Simulation summary

CH3CH2OH* → CH3CHOH* + H* step on the (0001) facet of Ru precovered with 1.3 DMBD per nm², 1.59 nm² cell, dmbd: 2,3-dimethylbutadiene / rev-vdW-DF2 / d_TS(C-H), breaking bond: 1.50 Å / magnitude of the TS imaginary frequency with the slab atoms held fixed: 921 1/cm / net atomic Bader charges summed over the adsorbate in the transition state: -0.17 e / zero-point energy correction to the forward activation energy: -0.16 eV
reaction Mo(CH2CHCH2)Cp(CO)2* → Mo(CH2CCH2)Cp(CO)2* + H* on Mo(321) precovered with 10.8 H per nm², A = 1.67 nm² / rev-vdW-DF2 (remark: the barrier may be too low, as DFT didn't follow the whole path) / d_TS(C-H), breaking bond: 1.50 Å / magnitude of the TS imaginary frequency with the slab atoms held fixed: 565 1/cm / net atomic Bader charges summed over the adsorbate in the transition state: -2.60 e / zero-point energy correction to the forward activation energy: -0.06 eV
reaction Rh(EtCp)(CO)2* → Rh(cyclo[C(CHCH3)CHCHCHCH])(CO)2* + H* on Rh(111) precovered with 5.7 NH per nm², A = 1.57 nm² / rev-vdW-DF2 / d_TS(C-H), breaking bond: 1.61 Å / magnitude of the TS imaginary frequency with the slab atoms held fixed: 772 1/cm / net atomic Bader charges summed over the adsorbate in the transition state: -0.42 e / zero-point energy correction to the forward activation energy: -0.20 eV
the reaction Ir(acac)(CO)2* → Ir(CH3C(O)CHC(CH2)O)(CO)2* + H* on Ir(100), acac: acetylacetonate / rev-vdW-DF2 (remark: it probably has a faster way to split) / d_TS(C-H), breaking bond: 1.31 Å / magnitude of the TS imaginary frequency with the slab atoms held fixed: 314 1/cm / net atomic Bader charges summed over the adsorbate in the transition state: -0.25 e / zero-point energy correction to the forward activation energy: -0.12 eV
H transfer from adsorbed CH2CHCH to the Si/Ti-terminated C54-TiSi2(131) surface (unit cell with a < b < c) to give CHCHCH* and H* / rev-vdW-DF2 / d_TS(C-H), breaking bond: 1.44 Å / magnitude of the TS imaginary frequency with the slab atoms held fixed: 646 1/cm / net atomic Bader charges summed over the adsorbate in the transition state: -1.90 e / zero-point energy correction to the forward activation energy: -0.14 eV